Calculated properties

formula; system; method; remark; formation energy [eV/atom]
CdBr₂; 2D sheet; PET-OMAD-S (machine-learned potential); doubtful: it includes the strain energy of another functional's geometry; -0.98